First-principles data

Crystal; Space group; System; Functional; Remark; Result; expt.
TaVO5; No. 62; vanadium-site Ti, 1 in 4; hybrid DFT (HSE06); doubtful; calculated largest E_g near the Fermi energy 2.554 eV; -
GaAlAs2; Pmn21; -; HSE06@PBE; -; calculated band gap 1.60 eV; -
InGaP2; P3m1; -; HSE06@PBE; -; calculated band gap 1.35 eV; InGaP2 (phase not stated): band gap = 1.83 eV (p-type)
TiAl2; I41/amd; (001) surface, 17.9 Å film; EAM (force field); -; surface energy 1.09 J/m2; -